First-principles data

DFT-r2SCAN gives a Cd-for-Sb substitution (Cd_Sb) (site 2 of 2) in hexagonal CaSb in P-62m, hexagonal (1 out of 18) an a-axis lattice constant of 8.366 angstrom, a c of 6.505 angstrom, an average distance from the dopant site to its 8 nearest neighbors of 3.289 angstrom and a relative variation of the volume per atom of 0.588 %.
DFT-r2SCAN gives HfIrIn in P-62m an a-axis lattice constant of 7.690 angstrom, a c of 3.246 angstrom, a density of 14.55 g/cm³, a nearest-neighbor distance averaged over all atoms of 2.782 angstrom and a closest atom–atom distance of 2.704 angstrom.
DFT-PBEsol gives orthorhombic Ba5InPt2 in Fmmm, orthorhombic an a-axis lattice constant of 11.99 angstrom, a b lattice parameter of 12.01 angstrom and a c of 15.73 angstrom.
DFT-r2SCAN predicts that an In-for-Al substitution (In_Al) in monoclinic Al2Sn4Sr3 in C2/m, monoclinic (1 out of 6) has an a-axis lattice constant of 13.26 angstrom, a b lattice parameter of 4.537 angstrom, a c of 9.585 angstrom, an average distance from the dopant site to its 4 nearest neighbors of 2.914 angstrom and a relative variation of the volume per atom of 1.299 %.
DFT-r2SCAN predicts that a Sb-for-Al substitution (Sb_Al) in B2 ruthenium aluminide in Pm-3m, cubic (with 12.5% antimony) has an a-axis lattice constant of 3.010 angstrom, an average distance from the dopant site to its 8 nearest neighbors of 2.628 angstrom and a relative variation of the volume per atom of 2.779 %.
DFT-PBEsol predicts that a (100)-oriented slab of Rh8V (≈8-Å-thick layer, film plane {110} in the underlying cubic frame) has an a-axis lattice constant of 3.764 angstrom, a b lattice parameter of 8.003 angstrom, a nearest-neighbor distance averaged over all atoms of 2.561 angstrom and a thickness between the outermost atoms of 6.522 angstrom.
DFT-HSE06 predicts that a P-for-S substitution (P_S) (site 1 of 2) in rhombohedral AlGaS3 in R32, rhombohedral (1 out of 24) has an a-axis lattice constant of 6.110 angstrom, a c of 16.44 angstrom, an average distance from the dopant site to its 4 nearest neighbors of 2.466 angstrom and a relative variation of the volume per atom of 0.452 %.
DFT-r2SCAN gives trigonal CaMg8Y3 in P3m1, trigonal an a-axis lattice constant of 6.091 angstrom and a c of 9.913 angstrom.
DFT-r2SCAN predicts that Zn substituting for Au in Y6AuAg5 in P2/m (1 in 4) has an a-axis lattice constant of 5.118 angstrom, a b lattice parameter of 7.222 angstrom, a c of 8.084 angstrom, an average distance from the dopant site to its 8 nearest neighbors of 3.127 angstrom and a relative variation of the volume per atom of -0.018 %.
DFT-r2SCAN predicts that tetragonal Ga2RuV5 in P-4m2, tetragonal has an a-axis lattice constant of 4.712 angstrom and a c of 4.793 angstrom.
r2SCAN+D3(BJ) predicts that As2S5 in C2/c has an a-axis lattice constant of 14.24 angstrom, a b lattice parameter of 8.634 angstrom and a c of 6.197 angstrom.
DFT-r2SCAN predicts that orthorhombic Al12Mo2TaTi in Fmmm, orthorhombic has an a-axis lattice constant of 7.597 angstrom, a b lattice parameter of 7.610 angstrom and a c of 16.81 angstrom.
DFT-r2SCAN predicts that a Fe-for-Zn substitution (Fe_Zn) (next to 3 Se and 1 Te) in orthorhombic Se2TeZn3 in C222, orthorhombic (1 out of 12) has an a-axis lattice constant of 5.846 angstrom, a b lattice parameter of 17.40 angstrom, a c of 5.809 angstrom, an average distance from the dopant site to its 4 nearest neighbors of 2.509 angstrom and a relative variation of the volume per atom of 0.069 %.
DFT-r2SCAN gives a Hf-for-Zr substitution (Hf_Zr) in tetragonal Ag2Au2Mg2ScZr in P-4m2, tetragonal (1 out of 4) an a-axis lattice constant of 4.729 angstrom, a c of 6.654 angstrom, an average distance from the dopant site to its 8 nearest neighbors of 2.851 angstrom and a relative variation of the volume per atom of -0.277 %.
DFT-r2SCAN gives Nb substituting for Cr in Cr2Ag2SbS6 in C2/m (1 in 6) an a-axis lattice constant of 6.403 angstrom, a b lattice parameter of 10.90 angstrom, a c of 7.567 angstrom, an average distance from the dopant site to its 6 nearest neighbors of 2.487 angstrom and a relative variation of the volume per atom of 2.105 %.
DFT-r2SCAN predicts that trigonal Cr8Nb3W in P3m1, trigonal has an a-axis lattice constant of 4.855 angstrom and a c of 7.977 angstrom.
DFT-r2SCAN predicts that tetragonal Nb8Pt in I4/mmm, tetragonal has an a-axis lattice constant of 9.724 angstrom, a c of 3.360 angstrom, a density of 9.807 g/cm³, a nearest-neighbor distance averaged over all atoms of 2.829 angstrom and a closest atom–atom distance of 2.827 angstrom.
DFT-r2SCAN predicts that hexagonal Au2MgSc in P63/mmc, hexagonal has an a-axis lattice constant of 4.546 angstrom, a c of 8.593 angstrom, a density of 10.00 g/cm³, a nearest-neighbor distance averaged over all atoms of 2.768 angstrom and a closest atom–atom distance of 2.728 angstrom.
DFT-r2SCAN gives a Cl-for-N substitution (Cl_N) (6-fold site) in rhombohedral Ca3N8Ta3W in R-3m, rhombohedral (1 out of 16) an a-axis lattice constant of 6.299 angstrom, a c of 17.07 angstrom, an average distance from the dopant site to its 6 nearest neighbors of 2.504 angstrom and a relative variation of the volume per atom of 4.449 %.
DFT-HSE06 predicts that Mg2Nb2O7 in P-1 has an a-axis lattice constant of 5.282 angstrom, a b lattice parameter of 5.401 angstrom and a c of 10.39 angstrom.
DFT-r2SCAN gives In substituting for Zn (site 1 of 4) in Cd2Zn4S5Se in R3m (1 in 16) an a-axis lattice constant of 3.961 angstrom, a c of 59.11 angstrom, an average distance from the dopant site to its 4 nearest neighbors of 2.571 angstrom and a relative variation of the volume per atom of 1.890 %.
DFT-r2SCAN predicts that a P-for-N substitution (P_N) (4-fold site) in tetragonal N5Nb4 in I4/m, tetragonal (with 20% phosphorus) has an a-axis lattice constant of 7.255 angstrom, a c of 4.290 angstrom, an average distance from the dopant site to its 4 nearest neighbors of 2.404 angstrom and a relative variation of the volume per atom of 11.43 %.
DFT-r2SCAN predicts that Ir substituting for Co (site 1 of 5) in Co5NiCu4 in P3m1 (20% Ir) has an a-axis lattice constant of 2.544 angstrom and an average distance from the dopant site to its 12 nearest neighbors of 2.614 angstrom.
DFT-r2SCAN gives Hg substituting for Ga in HfCoNiGa in F-43m (1 in 8) an a-axis lattice constant of 6.067 angstrom, an average distance from the dopant site to its 8 nearest neighbors of 2.701 angstrom and a relative variation of the volume per atom of 1.212 %.
DFT-r2SCAN predicts that a Sc-for-Lu substitution (Sc_Lu) in hexagonal B2Co3Lu in P6/mmm, hexagonal (1 out of 6) has an a-axis lattice constant of 4.927 angstrom, a c of 2.948 angstrom, an average distance from the dopant site to its 20 nearest neighbors of 2.859 angstrom and a relative variation of the volume per atom of -0.585 %.
DFT-r2SCAN predicts that an Y-for-Sc substitution (Y_Sc) in orthorhombic BiO4Sc in Cmmm, orthorhombic (1 out of 4) has an a-axis lattice constant of 6.788 angstrom, a b lattice parameter of 7.080 angstrom, a c of 3.311 angstrom, an average distance from the dopant site to its 6 nearest neighbors of 2.225 angstrom and a relative variation of the volume per atom of 2.940 %.
DFT-PBEsol gives orthorhombic Ni5Si in Cmmm, orthorhombic an a-axis lattice constant of 3.497 angstrom, a b lattice parameter of 10.22 angstrom and a c of 3.477 angstrom.
DFT-r2SCAN predicts that an Ir-for-Ni substitution (Ir_Ni) (site 2 of 7) in monoclinic Ge4Ni7Pd in Pm, monoclinic (1 out of 14) has an a-axis lattice constant of 5.189 angstrom, a b lattice parameter of 3.820 angstrom, a c of 7.408 angstrom, an average distance from the dopant site to its 13 nearest neighbors of 2.655 angstrom and a relative variation of the volume per atom of 1.718 %.
DFT-r2SCAN predicts that a Ba-for-Lu substitution (Ba_Lu) in trigonal lutetium trihydride (1 out of 6) has an a-axis lattice constant of 6.320 angstrom, a c of 6.651 angstrom, an average distance from the dopant site to its 11 nearest neighbors of 2.485 angstrom and a relative variation of the volume per atom of 11.92 %.
r2SCAN+D3(BJ) gives an Al-for-Ta substitution (Al_Ta) (site 1 of 2) in 6R-tantalum diselenide (1 out of 8) an a-axis lattice constant of 3.494 angstrom, a c of 37.70 angstrom, an average distance from the dopant site to its 6 nearest neighbors of 2.532 angstrom and a relative variation of the volume per atom of 1.226 %.
DFT-r2SCAN predicts that tetragonal AuHfIn in I4/mmm, tetragonal has an a-axis lattice constant of 3.404 angstrom and a c of 22.55 angstrom.
DFT-r2SCAN gives a Pt-for-Pd substitution (Pt_Pd) in monoclinic Cu2Pd2Sn in C2/m, monoclinic (1 out of 12) an a-axis lattice constant of 8.073 angstrom, a b lattice parameter of 4.011 angstrom, a c of 5.808 angstrom, an average distance from the dopant site to its 12 nearest neighbors of 2.774 angstrom and a relative variation of the volume per atom of 0.151 %.